Within rMS-RPBEl, the Rh<sub>Ta</sub> defect (site 1 of 2) in 4Hb-TaS<sub>2</sub> (P6<sub>3</sub>/mmc, hexagonal) (1 out of 12) (remark: doubtful: it includes the strain energy of another functional's geometry) is found to have a substitution energy E<sub>sub</sub> of 1.64 eV.

Within DFT-HSE06, the Fe<sub>Pd</sub> defect (next to 4 Mn and 8 Pt) in monoclinic MnPt<sub>4</sub>Pd<sub>3</sub> (C2/m, monoclinic) (1 out of 12) (remark: doubtful: it includes the strain energy of another functional's geometry) is found to have a substitution energy E<sub>sub</sub> of -0.72 eV.

Within DFT-PBEsol, the Li<sub>Cu</sub> defect (4-fold site) in orthorhombic Ba<sub>2</sub>MgCu<sub>3</sub>Sb<sub>4</sub> (C222, orthorhombic) (1 out of 9) is found to have a substitution energy E<sub>sub</sub> of -1.16 eV.

Within r²SCAN+SOC, the Sb<sub>Cu</sub> defect in wurtzite-stannite Cu<sub>2</sub>ZnSiSe<sub>4</sub> (1 out of 8) (remark: doubtful: it includes the strain energy of another functional's geometry) is found to have a substitution energy E<sub>sub</sub> of 2.73 eV.

Zn substituting for As (site 2 of 3) in La2AgCu3As4 (C222) (1 in 12) was studied in MACE-MPA-0 (machine-learned potential), where its substitution energy E<sub>sub</sub> equals 0.26 eV.

The Ir<sub>Ru</sub> defect in WC-type RuB (1 out of 18) was studied in MACE-MPA-0 (machine-learned potential), where its substitution energy E<sub>sub</sub> equals -0.06 eV.

Within PET-OMAD-S (machine-learned potential), the In<sub>Zr</sub> defect in WC-type ZrTe (1 out of 18) is found to have a substitution energy E<sub>sub</sub> of 2.48 eV.

The Fe<sub>Ni</sub> defect in rhombohedral CoNi<sub>2</sub>Sn<sub>4</sub> (R-3m, rhombohedral) (1 out of 8) was studied in MACE-MPA-0 (machine-learned potential), where its substitution energy E<sub>sub</sub> equals 0.86 eV.

The C<sub>N</sub> defect (site 2 of 3) in triclinic Ga<sub>6</sub>Al<sub>2</sub>N<sub>3</sub>As<sub>5</sub> (P1, triclinic) (1 out of 6) was studied in DFT-HSE06 (remark: doubtful: it includes the strain energy of another functional's geometry), where its substitution energy E<sub>sub</sub> equals 1.97 eV.

Within DFT-PBEsol, the N<sub>O</sub> defect in rhombohedral Ca<sub>4</sub>PdO<sub>6</sub> (R-3c, rhombohedral) (1 out of 24) is found to have a substitution energy E<sub>sub</sub> of 4.60 eV.

Si substituting for Al (site 4 of 6) in Ru2NiAgAl6 (C2) (1 in 18) was studied in vdW-DF (remark: doubtful: it includes the strain energy of another functional's geometry), where its substitution energy E<sub>sub</sub> equals 1.36 eV.

Within rVV10, Cr substituting for W (site 1 of 2) in NbW2MoS8 (P1) (1 in 6) is found to have a substitution energy E<sub>sub</sub> of 0.57 eV.

The Au<sub>Pd</sub> defect in hexagonal Zr<sub>2</sub>PdAl<sub>3</sub> (P6<sub>3</sub>/mmc, hexagonal) (1 out of 6) was studied in WC (remark: doubtful: it includes the strain energy of another functional's geometry), where its substitution energy E<sub>sub</sub> equals 0.28 eV.

Within r²SCAN+D3(BJ), the Se<sub>S</sub> defect (2-fold site) in orthorhombic SbAsS<sub>3</sub> (Pnma, orthorhombic) (1 out of 24) is found to have a substitution energy E<sub>sub</sub> of 0.09 eV.

The O<sub>C</sub> defect (next to 6 Nb) in triclinic TiNb<sub>5</sub>C<sub>2</sub>N<sub>4</sub> (P1, triclinic) (1 out of 8) was studied in DFT-HSE06 (remark: doubtful: it includes the strain energy of another functional's geometry), where its substitution energy E<sub>sub</sub> equals -2.44 eV.

Within DFT-PBEsol, the Ni<sub>Rh</sub> defect in hexagonal BaRh<sub>3</sub>B<sub>2</sub> (P6/mmm, hexagonal) (1 out of 18) is found to have a substitution energy E<sub>sub</sub> of 0.95 eV.

The Rh<sub>Nb</sub> defect in monoclinic NbTe<sub>4</sub> (C2/c, monoclinic) (1 out of 6) was studied in MACE-MPA-0 (machine-learned potential), where its substitution energy E<sub>sub</sub> equals 1.98 eV.

Within MACE-MPA-0 (machine-learned potential), Zn substituting for Al (next to 2 Al and 10 Ni) in Ni13Al3 (Amm2) (1 in 6) is found to have a substitution energy E<sub>sub</sub> of 1.01 eV.

The P<sub>Se</sub> defect (next to 3 Zr) in trigonal Hf<sub>2</sub>ZrSe<sub>2</sub>Te<sub>4</sub> (P3m1, trigonal) (1 out of 8) was studied in rVV10, where its substitution energy E<sub>sub</sub> equals 1.21 eV.

Within DFT-r2SCAN, Ga substituting for Zn in CaRhZn (C2/m) (1 in 12) is found to have a substitution energy E<sub>sub</sub> of -0.58 eV.

Within DFT-PBEsol, the Li<sub>Ni</sub> defect in rhombohedral NiCu<sub>2</sub>Al<sub>2</sub> (R-3m, rhombohedral) (1 out of 7) is found to have a substitution energy E<sub>sub</sub> of -0.27 eV.

Within DFT-r2SCAN, C substituting for Sn (next to 1 Ge and 3 Si) in Si8Ge3Sn5 (P1) (1 in 10) is found to have a substitution energy E<sub>sub</sub> of 2.25 eV.

Within DFT-HSE06, the Ge<sub>Fe</sub> defect in cubic BaFeO<sub>3</sub> (1 out of 7) (remark: doubtful: it includes the strain energy of another functional's geometry) is found to have a substitution energy E<sub>sub</sub> of -1.33 eV.

Within rVV10, the Pb<sub>Ga</sub> defect in orthorhombic InGaAsSb (Pmn2<sub>1</sub>, orthorhombic) (1 out of 8) (remark: doubtful: it includes the strain energy of another functional's geometry) is found to have a substitution energy E<sub>sub</sub> of 1.01 eV.

Within GAM, the In<sub>Al</sub> defect in a sheet of AlAsSiS (1 out of 12) (remark: doubtful: it includes the strain energy of another functional's geometry) is found to have a substitution energy E<sub>sub</sub> of -0.10 eV.

The Sb<sub>Se</sub> defect in tetragonal Zn<sub>4</sub>S<sub>2</sub>SeTe (I-4, tetragonal) (1 out of 5) was studied in PET-OMat-S+D3(BJ) (machine-learned potential), where its substitution energy E<sub>sub</sub> equals 2.23 eV.

Within SevenNet-l3i5 (machine-learned potential), the Nb<sub>Zr</sub> defect (site 2 of 2) in rhombohedral ZrMoN<sub>2</sub> (R-3, rhombohedral) (1 out of 12) is found to have a substitution energy E<sub>sub</sub> of 0.87 eV.

Within MACE-MPA-0 (machine-learned potential), the Cu<sub>Ir</sub> defect in rhombohedral IrRh (R-3m, rhombohedral) (1 out of 16) is found to have a substitution energy E<sub>sub</sub> of 0.33 eV.

Au substituting for Mo in Mo2GaC MAX phase (P63/mmc) (1 in 16) was studied in DFT-r2SCAN, where its substitution energy E<sub>sub</sub> equals 1.83 eV.

Within DFT-r2SCAN, Cu substituting for Fe in FeCo2 (P-3m1) (1 in 12) is found to have a substitution energy E<sub>sub</sub> of 0.75 eV.

The Ga<sub>Mg</sub> defect in zinc-blende MgTe (1 out of 16) was studied in SCAN+rVV10, where its substitution energy E<sub>sub</sub> equals 2.27 eV.

Within rVV10, the Bi<sub>Se</sub> defect (next to 2 Pt and 1 Sn) in monoclinic SnPtSe<sub>4</sub> (C2/m, monoclinic) (1 out of 24) is found to have a substitution energy E<sub>sub</sub> of 0.75 eV.